bare TiN(100), Al atom (bonded to H and 2 C, and to N of the surface) of intact adsorbed AlHMe2, coverage 0.86 per nm² by r²SCAN+rVV10 -> aluminum–hydrogen bond length 1.68 Å, aluminum–carbon bond length 1.98 Å, length of the Al-N bond to the substrate 1.92 Å, height above the topmost non-hydrogen atom of the adsorbate-free surface 1.9 Å